crystal	system	method	remark	thermochemical threshold energy at 0 K [eV]
the gas-phase ion-pair formation e⁻ + PtHMe3 → PtMe3⁺ + H⁻ + e⁻	-	B2GP-PLYP-D3(BJ)//ωB97X-D3(BJ)	not checked against measurements	8.21
gas-phase ion-pair dissociation e⁻ + SnHCl2 → SnCl2⁺ + H⁻ + e⁻	-	B2GP-PLYP-D3(BJ)//ωB97X-D3(BJ)	not checked against measurements	10.35
the gas-phase ion-pair formation e⁻ + SiH3O → Si(O)H2⁺ + H⁻ + e⁻	parent molecule: siloxy radical	PBE0-D3(BJ)//ωB97X-D3(BJ)	not checked against measurements	11.14
the gas-phase dissociative ionization e⁻ + PdOF → PdO⁺ + F + 2 e⁻	-	B2GP-PLYP-D3(BJ)//ωB97X-D3(BJ)	not checked against measurements	12.87
reaction CoClBr(g) + e⁻ → CoCl⁺(g) + Br(g) + 2e⁻	-	ωB97M-V//ωB97X-D3(BJ)	not checked against measurements	12.25
reaction HfCl3(NH3)(g) + e⁻ → HfCl2(NH3)(g) + Cl⁻(g)	-	B2GP-PLYP-D3(BJ)//ωB97X-D3(BJ)	not checked against measurements	1.89
gas-phase dissociative electron attachment e⁻ + Si(NEt2) → Si + NEt2⁻	-	ωB97M-V//ωB97X-D3(BJ)	not checked against measurements	3.22
formation of the Rh(OAc)⁺/OAc⁻ ion pair in electron collisions with free Rh(OAc)2 molecules	-	ωB97M-V//ωB97X-D3(BJ)	not checked against measurements	8.71
the gas-phase dissociative ionization e⁻ + B2(OH)4 → HOBB(OH)2 + OH⁺ + 2 e⁻	parent molecule: tetrahydroxydiboron	B2GP-PLYP-D3(BJ)//ωB97X-D3(BJ)	not checked against measurements	19.19
gas-phase ion-pair formation e⁻ + SiH(vinyl) → Si(vinyl)⁺ + H⁻ + e⁻	-	CCSD(T)//ωB97X-D3(BJ)	not checked against measurements	9.32
gas-phase dissociative ionization e⁻ + Ru(C4H6)(CO) → Ru(CO)⁺ + 1,3-C4H6 + 2 e⁻	ligand: butadiene	PBE0-D3(BJ)//ωB97X-D3(BJ)	not checked against measurements	10.17
the gas-phase dissociative ionization e⁻ + InEt2 → InEt⁺ + C2H5 + 2 e⁻	-	PBE0-D3(BJ)//ωB97X-D3(BJ)	not checked against measurements	7.75
reaction SbF2Br(g) + e⁻ → SbF2⁺(g) + Br(g) + 2e⁻	-	B2GP-PLYP-D3(BJ)//ωB97X-D3(BJ)	not checked against measurements	11.63
gas-phase electron-impact dissociative ionization ClNO2 + e⁻ → Cl⁺ + NO2 + 2e⁻	-	B2GP-PLYP-D3(BJ)//ωB97X-D3(BJ)	not checked against measurements	14.21
gas-phase ion-pair formation e⁻ + P(vinyl)3 → P(vinyl)2⁺ + C2H3⁻ + e⁻	-	PBE0-D3(BJ)//ωB97X-D3(BJ)	not checked against measurements	9.98
the gas-phase dissociative ionization e⁻ + AlBr3(OMe2) → AlBr3⁺ + Me2O + 2 e⁻	-	ωB97M-V//ωB97X-D3(BJ)	not checked against measurements	11.79
the gas-phase dissociative ionization e⁻ + SiMe3(CF3) → SiMe3 + CF3⁺ + 2 e⁻	-	B2GP-PLYP-D3(BJ)//ωB97X-D3(BJ)	not checked against measurements	13.00
reaction AlCl(OH)(g) + e⁻ → Al(OH)⁺(g) + Cl(g) + 2e⁻	-	PBE0-D3(BJ)//ωB97X-D3(BJ)	not checked against measurements	11.99
gas-phase ion-pair dissociation e⁻ + GeOI2 → GeI2⁺ + O⁻ + e⁻	-	PBE0-D3(BJ)//ωB97X-D3(BJ)	not checked against measurements	10.90
gas-phase electron-impact dissociative ionization RuOF + e⁻ → F⁺ + RuO + 2e⁻	-	r2SCAN-D4//ωB97X-D3(BJ)	not checked against measurements; a ground state's spin is unsure	22.02
dissociative electron attachment to gas-phase CFClBr2 yielding CFBr2⁻ + Cl	-	PBE0-D3(BJ)//ωB97X-D3(BJ)	not checked against measurements	0.92
the gas-phase dissociative ionization e⁻ + BeCl2 → BeCl⁺ + Cl + 2 e⁻	-	B2GP-PLYP-D3(BJ)//ωB97X-D3(BJ)	not checked against measurements	14.15
gas-phase dissociative ionization e⁻ + 1,3-C4F6 → CF2CFCCF2 + F⁺ + 2 e⁻	parent molecule: hexafluoro-1,3-butadiene	B2GP-PLYP-D3(BJ)//ωB97X-D3(BJ)	this method's mean absolute error is over its lab check's limit	21.95
reaction MoOCl4(g) + e⁻ → MoCl4(g) + O⁻(g)	-	r2SCAN-D4//ωB97X-D3(BJ)	not checked against measurements	3.49